Calculated properties

Within r²SCAN ΔSCF on r²SCAN+rVV10 geometries, a C atom (in a molecule with no bond to the surface; bonded to O and Co; one of 6 alike) of intact adsorbed dicobalt hexacarbonyl tert-butylacetylene on amorphous SiO₂ bearing 4.1 OH groups per square nanometer (at a coverage of 0.69/nm²) (remark: its lab check passed, but had no case like this; one small patch, and a learned potential made the glass; the surface is metastable, as it has a lower form; less sure, as electrons probably drifted into a level that the hole pulls down) is found to have a core-level C 1s binding energy (from the vacuum level of the adsorbate-free surface, calibrated to one measured line) of 292.68 eV.
the Σ3 (221̄)/(001)[11̄0] ATGB in CsCl-type RhAl was studied in PBEsol (remark: not checked against measurements), where its grain boundary energy equals 1.232 J/m².
The In_Ta defect in Ta in Im3̄m, No. 229 was studied in RPBE (remark: the same calculation in PBEsol missed its lab check), where its isotropic principal value of the elastic dipole (positive if it expands the crystal) equals 4.0 eV.
gaseous VF (name: vanadium monofluoride) was studied in B2GP-PLYP-D3(BJ)//ωB97X-D3(BJ) (remark: not checked against measurements), where its vertical ionization energy equals 7.35 eV, its adiabatic ionization energy equals 7.30 eV, its vertical electron affinity equals 0.87 eV, its adiabatic electron affinity equals 0.90 eV and its anion vertical detachment energy equals 0.93 eV.
Within LC-ωPBE-D3(BJ)/SMD//B3LYP-D4 with no outer waters and a literature proton hydration energy, the single-electron reduction of the [FeF₂(H₂O)₄]⁺ cation to its neutral form in water (remark: the same calculation in ωB97M-V/SMD missed its lab check; the method's mean absolute error on like measurements is 0.44 V) is found to have a standard reduction potential vs SHE of 0.77 V.
Within a collision-limit estimate on PBE0-D3(BJ), the gas-phase reaction Si(OMe)3(SH) → Si(OMe)3 + SH (remark: not checked against measurements) is found to have a log10 of an upper bound on the high-pressure rate constant in s⁻¹ (200 °C) of -25.9, a log10 of an upper bound on the high-pressure rate constant in s⁻¹ (300 °C) of -18.3 and a log10 of an upper bound on the high-pressure rate constant in s⁻¹ (400 °C) of -12.9.
Within HSE06 on r²SCAN geometries, an In atom (neighbours O at 2.04, 2.18, 2.18 and 2.22 Å; nearest metal Zn at 2.83 Å; 2.55 Å from the defect) at an O vacancy holding one H (charge 0; as H on metal; the missing O was bonded to 1 In and 3 Zn; nearest metals Zn at 1.7 Å, Zn at 1.9 Å, Zn at 2.6 Å, In at 2.7 Å and Ga at 3.2 Å) in amorphous InGaZnO₄ (a-InGaZnO₄) (remark: not checked against measurements; a learned potential made the glass; this method's Ga and In couplings were 30 to 70% too small in two measured radicals; the isotropic part lacks core polarization; this form is never the stable one in HSE06) is found to have an isotropic ¹¹⁵In hyperfine coupling of 1537 MHz, a principal ¹¹⁵In hyperfine value (smallest in size) of 1468 MHz, a principal ¹¹⁵In hyperfine value (middle in size) of 1472 MHz and a principal ¹¹⁵In hyperfine value (largest in size) of 1671 MHz.
the gas-phase dissociative electron attachment e⁻ + HCOCl → ClCO + H⁻ was studied in ωB97M-V//ωB97X-D3(BJ) (remark: not checked against measurements), where its thermochemical threshold energy at 0 K equals 3.10 eV.
Within r2SCAN, a Si dangling bond (backed by three C) with added H near the interface of SiO2 on 4H-SiC(1-100) (0.3 Å into the 4H-SiC from interface 1) (remark: one site in one model; a lower structure may be missing; the same calculation in HSE06 missed its lab check) is found to have a binding energy (positive if bound) relative to a free H atom (charge 0 before and after) of 3.89 eV, a binding energy (positive if bound) relative to a free H atom (Fermi level at the VBM of 4H-SiC) of 2.80 eV, a binding energy (positive if bound) relative to a free H atom (Fermi level at mid-gap of 4H-SiC) of 3.89 eV and a binding energy (positive if bound) relative to a free H atom (Fermi level at the CBM of 4H-SiC) of 3.83 eV.
Within PBEsol on r²SCAN+rVV10 geometries, a (001)-oriented SrVO₃/P4mm-PbTiO₃/SrVO₃ heterostructure with VO₂-terminated electrodes under short-circuit boundary conditions (PbO-terminated film of 17 cation planes, cubic perovskite SrVO₃ electrodes coherently strained to the film, sharp interfaces, monodomain) (remark: the same calculation in r2SCAN+rVV10 missed its lab check; carriers spilled into the film in r2SCAN+rVV10, so barriers and fields reflect a pinned band edge, not the interface; includes any change in the interface's bonding) is found to have a change in the electron barrier on polarization switching (pointing away from the electrode minus toward it) of 0.97 eV.
Within r²SCAN+rVV10//rev-vdW-DF2, dissociation of adsorbed W((CH₃)₃CN) into W* and (CH₃)₃CN* on W(110) (remark: the same calculation in rev-vdW-DF2 missed its lab check; a bond is so stretched that an adsorbate may be little more than its pieces; a ligand is bound by another atom than usual; the saddle has no imaginary mode on a rigid slab; the path may not begin at the reactant's pose) is found to have an activation barrier from the adsorbed reactant of 0.80 eV.
Within r²SCAN+rVV10, the etch step *AsH + HF(g) → F (on 1 Ga) + *AsH-H (HF splitting its H-F bond) on GaAs(110), with one OH on each top Ga and one H on each top As (in-plane supercell area: 1.35 nm2) (remark: not checked against measurements; a higher saddle may lie on the way; the surface is metastable, as it has a lower form) is found to have an activation barrier (from the adsorbed state) of 1.59 eV, a transition-state energy (relative to the separated reactants) of 0.70 eV and a reverse barrier of 0.76 eV.